Simulation summary

bare Al(111) slab, surface Al atom (bonded to 6 Al, and to N of the adsorbate; 0.3 Å above the adsorbate-free surface's top heavy atom) beside the adsorbed product of the step SiMe3* → SiMe2* + Me* (earlier: SiMe3(NMe2) dissociates at its bond to NMe2), coverage 0.91 per nm²
functional: r2SCAN+rVV10
remark: the product may have lower forms
lower end of the Al–Al bond-length range: 2.83 Å
d_max(Al–Al): 3.02 Å
Al–N bond length to the adsorbate: 2.00 Å